{"compound": "Bi(0001) on top of SnO(001) (litharge type)", "method": "r2SCAN+rVV10", "interfacial distance [Å]": 3.08}
{"compound": "Ni(111) on top of Sc₂O₃(110) (bixbyite type)", "method": "r2SCAN+rVV10", "interfacial distance [Å]": 1.74}
{"compound": "Pd(111) on top of ZnAl₂O₄(001) (spinel type)", "method": "r2SCAN+rVV10", "interfacial distance [Å]": 2.35}
{"compound": "Co(0001) on top of LaOBr(001) (matlockite type)", "method": "r2SCAN+rVV10", "interfacial distance [Å]": 2.54}
{"compound": "Cu(001) on top of AlF₃(011̄2) (rhombohedral trifluoride type)", "method": "r2SCAN+rVV10", "interfacial distance [Å]": 2.06}
{"compound": "In(101) on top of ZnO(101̄0) (wurtzite type)", "method": "r2SCAN+rVV10", "interfacial distance [Å]": 2.21}
{"compound": "Fe(110) on SrMoO4(001) (scheelite structure)", "method": "r2SCAN+rVV10", "interfacial distance [Å]": 1.47}
{"compound": "Co(0001) on top of HfO₂(100) (polar orthorhombic hafnia structure)", "method": "r2SCAN+rVV10", "interfacial distance [Å]": 1.53}
{"compound": "Pt(001) on BaO(110) (rock salt structure)", "method": "r2SCAN+rVV10", "interfacial distance [Å]": 2.30}
{"compound": "TiN(001) on TaN(110) (rock salt structure)", "method": "r2SCAN+rVV10", "interfacial distance [Å]": 2.03}
{"compound": "La(111) on top of SrHfO₃(001) (orthorhombic perovskite type)", "method": "r2SCAN+rVV10", "interfacial distance [Å]": 1.65}
{"compound": "Mo(110) on top of SrF₂(110) (fluorite type)", "method": "r2SCAN+rVV10", "interfacial distance [Å]": 2.29}
{"compound": "Ir(111) on top of BaO-terminated BaZrO₃(001) (cubic perovskite type)", "method": "r2SCAN+rVV10", "interfacial distance [Å]": 2.62}
{"compound": "Ni(111) on top of BaF₂(111) (fluorite type)", "method": "r2SCAN+rVV10", "interfacial distance [Å]": 2.22}